A S$_\text{Br}$ center in Br$_{2}$CuLi$_{4}$N [Immm, No. 71] (1-in-10 replacement) was studied in r2SCAN, where its cell parameter a equals 3.651 Å, its b-axis length equals 6.245 Å, its cell parameter along the c axis equals 11.80 Å, its doped-site bond distance d$_{avg}$, averaged over the 6 nearest neighbours equals 2.410 Å and its ΔV$_{atom}$/V$_{atom}$ equals -2.239 %.
The (11-20) surface of NaRhS$_{2}$ [P-3m1, No. 164] (t$_{film}$ = 9.0 Å) was studied in r2SCAN, where its surface energy γ equals 1.12 J/m2.
Within mBEEF, NiSiTa [F-43m, No. 216] is found to have a density of states N(E) averaged over approximately E$_{F}$ ± 0.4 eV of 0.728 states/eV per atom.
Within GAM, C$_{6}$MoN$_{2}$Ti$_{6}$V [Pm, No. 6] is found to have a density of states N(E) averaged over approximately E$_{F}$ ± 0.4 eV of 0.371 states/eV per atom.
Within PBEsol, Ag substituting for Pt (next to 12 Pt) in MoPt4 [I4/mmm] (2.78% Ag) is found to have a density of states N(E) averaged over approximately E$_{F}$ ± 0.4 eV of 0.967 states/eV per atom.
Within rev-vdW-DF2, a neutral Co-on-V antisite in Ta2V3Co [R-3m] (24-atom cell) is found to have a density of states N(E) averaged over approximately E$_{F}$ ± 0.4 eV of 1.174 states/eV per atom.
A sheet of I$_{3}$Np [Cmcm, No. 63] (1L) was studied in HSE06+D3(BJ), where its VBM depth below vacuum equals 6.44 eV.
Ba$_{5}$O$_{14}$V$_{5}$ [P-3m1, No. 164] was studied in MS-B86bl, where its density of states N(E) averaged over approximately E$_{F}$ ± 0.4 eV equals 0.257 states/eV per atom, its degree of spin polarisation around E$_{F}$ equals 96.49 % and its maximum site-projected spin moment equals 2.030 μ_B.
The (11-20) surface of AgCu$_{3}$Ni$_{2}$Sn$_{2}$ [R-3m, No. 166] (t$_{film}$ = 10.7 Å) was studied in MACE-MPA-0 (machine-learned potential), where its surface energy γ equals 0.87 J/m2.
Within HSE06, the (001) surface of As$_{4}$Ca$_{3}$Pd$_{2}$ [C2/m, No. 12] (t$_{film}$ = 16.1 Å) (remark: doubtful: it includes the strain energy of another functional's geometry) is found to have a surface energy γ of 0.78 J/m2.
Within r2SCANh+SOC, Mg substituting for Hg in Cd3HgS4 [Pm] (1 in 4) is found to have a calculated largest gap near E$_{F}$ of 1.939 eV and a calculated energy of the lowest unoccupied state relative to the highest occupied state of 1.939 eV.
Within HSE06, the (001) surface of AgAuTe [C2/m] (22.2 Å film) (remark: doubtful: it includes the strain energy of another functional's geometry) is found to have a surface energy γ of 0.22 J/m2.
Within SG4, AgPd$_{5}$ [C2/m, No. 12] is found to have a density of states N(E) averaged over approximately E$_{F}$ ± 0.4 eV of 1.474 states/eV per atom.
Within r2SCAN, a Se$_\text{Cl}$ center (14-fold site) in Cl$_{3}$Cu$_{3}$H$_{6}$O$_{6}$Y [P-3m1, No. 164] (1-in-6 replacement) (remark: not the ground state) is found to have a maximum site-projected spin moment of 0.705 μ_B.
Ga$_{5}$PdSc$_{3}$ [P31m, No. 157] was studied in PBEsol, where its density of states N(E) averaged over approximately E$_{F}$ ± 0.4 eV equals 0.294 states/eV per atom.
Within HISS, AgGa$_{3}$Sr$_{2}$ [Fmmm, No. 69] is found to have a density of states N(E) averaged over approximately E$_{F}$ ± 0.4 eV of 0.447 states/eV per atom.